Simulation summary

Sr$_2$Sc$_2$O$_5$ (space group Pnma, no. 62) was studied in r2SCAN meta-GGA, where its formation enthalpy equals -3.5 eV atom⁻¹.
La$_2$PdS$_5$ (space group Pc, no. 7) was studied in r2SCAN+rVV10, where its formation enthalpy equals -1.7 eV atom⁻¹.
Mn2Ir2Al (space group I4/mmm) was studied in r2SCAN meta-GGA, where its formation enthalpy equals -0.6 eV atom⁻¹.
Within r2SCAN meta-GGA, TaW$_2$Mn$_4$B$_4$ (space group I4/mmm, no. 139) is found to have a formation enthalpy of -0.3 eV atom⁻¹.
Within r2SCAN meta-GGA, Ba3MgTe4 (space group Pnma) is found to have a formation enthalpy of -1.8 eV atom⁻¹.
Within r2SCAN meta-GGA, Pb$_2$Ta$_2$O$_7$ (space group Ima2, no. 46) is found to have a formation enthalpy of -2.5 eV atom⁻¹.
Within r2SCAN meta-GGA, Ru$_3$Au$_5$ (space group Pmn2$_1$, no. 31) is found to have a formation enthalpy of 0.1 eV atom⁻¹.
Y$_2$Mg$_3$P$_4$ (space group P2$_1$/c, no. 14) was studied in r2SCAN+rVV10, where its formation enthalpy equals -1.2 eV atom⁻¹.
Within r2SCAN+rVV10, ScTi$_2$Se$_6$ (space group C2/m, no. 12) is found to have a formation enthalpy of -1.4 eV atom⁻¹.
Within r2SCAN meta-GGA, Fe$_3$CoRuAl$_5$ (space group Pm, no. 6) is found to have a formation enthalpy of -0.4 eV atom⁻¹.
Within r2SCAN+rVV10, Pb$_3$SnTe$_4$ (space group P4/mmm, no. 123) is found to have a formation enthalpy of -0.4 eV atom⁻¹.
CuAl$_3$O$_6$ (space group P-1, no. 2) was studied in r2SCAN meta-GGA, where its formation enthalpy equals -2.5 eV atom⁻¹.
LaSbS (space group P2$_1$/m, no. 11) was studied in r2SCAN+rVV10, where its formation enthalpy equals -1.9 eV atom⁻¹.
tetragonal MnCuAs was studied in r2SCAN meta-GGA, where its formation enthalpy equals -0.2 eV atom⁻¹.
KBa$_5$Fe$_7$O$_{16}$ (space group I-4, no. 82) was studied in r2SCAN+U, where its formation enthalpy equals -2.2 eV atom⁻¹.
GaAl$_2$MoTe$_6$ (space group P2/c, no. 13) was studied in r2SCAN+rVV10, where its formation enthalpy equals -0.3 eV atom⁻¹.
In experiments on Fe2TiO5 (pseudobrookite, Cmcm), the formation enthalpy is -1753.5 kJ/mol (298 K). Within r2SCAN+U, Fe$_2$TiO$_5$ (space group C2, no. 5) is found to have a formation enthalpy of -2.3 eV atom⁻¹.
ThCo$_2$ (space group P4$_2$/mmc, no. 131) was studied in r2SCAN meta-GGA, where its formation enthalpy equals -0.1 eV atom⁻¹.
TiCo$_2$H$_6$ (space group Immm, no. 71) was studied in r2SCAN meta-GGA, where its formation enthalpy equals 0.0 eV atom⁻¹.
Mn$_3$AlAs$_3$ (space group C222$_1$, no. 20) was studied in r2SCAN+rVV10, where its formation enthalpy equals -0.4 eV atom⁻¹.
Tc$_4$CN (space group P-6m2, no. 187) was studied in r2SCAN meta-GGA, where its formation enthalpy equals -0.2 eV atom⁻¹.
TaBF$_8$ (space group P-1, no. 2) was studied in r2SCAN+rVV10, where its formation enthalpy equals -3.3 eV atom⁻¹.
Within r2SCAN meta-GGA, LaMn3AlN4 (space group Pmm2) is found to have a formation enthalpy of -0.9 eV atom⁻¹.
SiB$_2$ (space group C222, no. 21) (spin-restricted) was studied in r2SCAN meta-GGA, where its formation enthalpy equals 0.1 eV atom⁻¹.
Within r2SCAN meta-GGA, CuGa$_2$VN$_4$ (space group P222$_1$, no. 17) is found to have a formation enthalpy of -0.6 eV atom⁻¹.
InNbF$_8$ (space group C2/c, no. 15) was studied in r2SCAN+rVV10, where its formation enthalpy equals -3.1 eV atom⁻¹.
CuVF$_3$ (space group P3, no. 143) was studied in r2SCAN+U, where its formation enthalpy equals -2.5 eV atom⁻¹.
NdCoSi (space group I41md) was studied in r2SCAN meta-GGA, where its formation enthalpy equals -0.5 eV atom⁻¹.
LaBiZnO$_4$ (space group P-42$_1$m, no. 113) was studied in r2SCAN+rVV10, where its formation enthalpy equals -2.3 eV atom⁻¹.
BaAuP (space group P6$_3$/mmc, no. 194) was studied in r2SCAN+rVV10, where its formation enthalpy equals -1.0 eV atom⁻¹.
Within r2SCAN meta-GGA, Sr4SiSe2 (space group C2/m) is found to have a formation enthalpy of -1.5 eV atom⁻¹.
Within DFT (PBEsol), Nb$_4$V$_3$Mn$_{11}$ (space group P-3m1, no. 164) is found to have a formation enthalpy of -0.1 eV atom⁻¹.